formula & space group & method & K$_{0}$ [GPa] \\
\hline
monoclinic Co2 Ge4 Nb1 Ni2 W3 & Pm & SevenNet-0 (machine-learned potential) & 211 \\